{"formula": "AlBiLaO6Ru", "sg": "R3, rhombohedral", "xc": "MACE-MPA-0 (machine-learned potential)", "v_t (polycrystal) [km/s]": 2.481, "θ_D from the mean sound velocity [K]": 361.7}
{"formula": "CdO", "sg": "Pm-3m, cubic", "xc": "SevenNet-0 (machine-learned potential)", "energy difference ΔE with respect to the wurtzite phase [meV atom⁻¹]": 402.8}
{"formula": "CoZnZr", "sg": "Cmcm, orthorhombic", "xc": "HSE", "θ_D from the mean sound velocity [K]": 391.4}
{"formula": "BaGa2O4", "sg": "Ama2, orthorhombic", "xc": "HSE", "bulk elastic modulus [GPa]": 80}
{"formula": "CN4Nb3Ta2", "sg": "P3m1, trigonal", "xc": "GGA-PBEsol", "near-Fermi-level density of states (DOS, window half-width ≈ 0.2 eV) [states/eV per atom]": 0.298, "Voigt–Reuss–Hill shear modulus [GPa]": 215.9, "E_VRH [GPa]": 533.2, "C11 [GPa]": 598.3, "C12 [GPa]": 219.1, "C13 [GPa]": 142.2}
{"formula": "P2YZr", "sg": "R-3m, rhombohedral", "xc": "PET-MAD-S 1.6 (machine-learned potential)", "atomic volume [Å^3/atom]": 20.6}
{"formula": "W3IrPt2", "sg": "P4/mmm", "xc": "r²SCAN", "remark": "doubtful", "ρ(300 K) [μΩ-cm]": 26.9}
{"formula": "As4CdGe2Mg", "sg": "I-4, tetragonal", "case": "+2% strain applied along the [100] axis", "xc": "PBE0", "lowest Γ-point phonon frequency excluding acoustic modes (imaginary reported as negative) [cm-1]": 60.78}
{"formula": "CaLa2O6Ti", "sg": "R3, rhombohedral", "xc": "GGA-PBEsol", "remark": "without LO-TO splitting", "ω_max(Γ) [cm-1]": 675}
{"formula": "GePdRu", "sg": "P6_3/mmc, hexagonal", "xc": "GGA-PBEsol", "remark": "doubtful", "unscreened plasma energy in the basal plane [eV]": 3.823}
{"formula": "Ge2N8SiSn3", "sg": "R3m, rhombohedral", "case": "under 3 GPa pressure", "xc": "r²SCAN", "atomic volume [Å^3/atom]": 11.1}
{"formula": "Sc5Co4Fe", "sg": "P4/mmm", "xc": "PET-OMat-S (machine-learned potential)", "remark": "without LO-TO splitting", "ω_max(Γ) [cm-1]": 306}
{"formula": "SSeTeZn3", "sg": "Cm, monoclinic", "xc": "r²SCAN", "lowest Γ-point phonon frequency excluding acoustic modes (imaginary reported as negative) [cm-1]": 63.26}
{"formula": "Cs3Li3As2", "sg": "R-3m", "xc": "MACE-MPA-0 (machine-learned potential)", "lowest Γ-point phonon frequency excluding acoustic modes (imaginary reported as negative) [cm-1]": 29.73}
{"formula": "MgHg2Zn3Te6", "sg": "P3m1", "xc": "GGA-PBEsol", "calculated minimum direct band gap [eV]": 0.314}
{"formula": "Ga3BP4", "sg": "P-4m2", "xc": "HSE", "lattice constant a [angstrom]": 3.669, "unit cell dimension c [angstrom]": 10.68, "calculated density [g/cm^3]": 3.971, "mean NN distance [angstrom]": 2.244}